r2SCAN run on Li6Br5Cl [#12] finished: mean Bader basin volume (Li) = 3.9 Å³, mean Bader basin volume (Br) = 36.7 Å³, mean Bader basin volume (Cl) = 32.5 Å³
r2SCAN run on CaY5Au6 [#65] finished: mean Bader basin volume (Ca) = 13.6 Å³, mean Bader basin volume (Y) = 15.6 Å³, mean Bader basin volume (Au) = 30.9 Å³
r2SCAN+rVV10 run on SrLaAuSe3 [#11] finished: mean Bader basin volume (Sr) = 19.6 Å³, mean Bader basin volume (La) = 21.3 Å³, mean Bader basin volume (Au) = 23.1 Å³, mean Bader basin volume (Se) = 33.9 Å³
r2SCAN run on CaSc2Ru [#123] finished: mean Bader basin volume (Ca) = 19.5 Å³, mean Bader basin volume (Sc) = 20.0 Å³, mean Bader basin volume (Ru) = 32.8 Å³
r2SCAN run on Sc3CuAu2 [P4/mmm] finished: mean Bader basin volume (Sc) = 11.2 Å³, mean Bader basin volume (Cu) = 22.7 Å³, mean Bader basin volume (Au) = 27.6 Å³
r2SCAN+rVV10 run on C22H30N12NiO8 [#2] finished: mean Bader basin volume (Ni) = 8.8 Å³, mean Bader basin volume (C) = 8.9 Å³, mean Bader basin volume (O) = 17.4 Å³, mean Bader basin volume (N) = 12.3 Å³, mean Bader basin volume (H) = 5.0 Å³
r2SCAN run on CuAu2Zn3 [#65] finished: mean Bader basin volume (Cu) = 12.8 Å³, mean Bader basin volume (Au) = 19.8 Å³, mean Bader basin volume (Zn) = 11.8 Å³
r2SCAN run on ZrTa4Mn5 [P4/mmm] finished: mean Bader basin volume (Zr) = 13.8 Å³, mean Bader basin volume (Ta) = 14.7 Å³, mean Bader basin volume (Mn) = 14.4 Å³
r2SCAN run on CsLi2(OH)3 [P21/m] finished: mean Bader basin volume (Cs) = 32.1 Å³, mean Bader basin volume (Li) = 3.1 Å³, mean Bader basin volume (O) = 18.5 Å³, mean Bader basin volume (H) = 2.8 Å³
r2SCAN run on TiRh5As [P4/mmm] finished: mean Bader basin volume (Ti) = 8.9 Å³, mean Bader basin volume (Rh) = 16.0 Å³, mean Bader basin volume (As) = 13.5 Å³
r2SCAN run on ZrNbAs [Pmmn] finished: mean Bader basin volume (Zr) = 15.9 Å³, mean Bader basin volume (Nb) = 16.2 Å³, mean Bader basin volume (As) = 23.0 Å³
r2SCAN run on La2YMg6 [P6/mmm] finished: mean Bader basin volume (La) = 32.4 Å³, mean Bader basin volume (Y) = 26.0 Å³, mean Bader basin volume (Mg) = 23.8 Å³
r2SCAN+rVV10 run on MgZnTe2 [P3m1] finished: mean Bader basin volume (Mg) = 7.4 Å³, mean Bader basin volume (Zn) = 17.3 Å³, mean Bader basin volume (Te) = 49.1 Å³
r2SCAN run on Sr6CaSn3N2 [#65] finished: mean Bader basin volume (Sr) = 21.1 Å³, mean Bader basin volume (Ca) = 15.6 Å³, mean Bader basin volume (Sn) = 52.4 Å³, mean Bader basin volume (N) = 21.2 Å³
r2SCAN run on Ti3Fe2Cu [#123] finished: mean Bader basin volume (Ti) = 10.3 Å³, mean Bader basin volume (Fe) = 16.9 Å³, mean Bader basin volume (Cu) = 17.2 Å³
r2SCAN+rVV10 run on InAlP2Se8 [#16] finished: mean Bader basin volume (In) = 21.8 Å³, mean Bader basin volume (Al) = 6.1 Å³, mean Bader basin volume (P) = 14.9 Å³, mean Bader basin volume (Se) = 37.3 Å³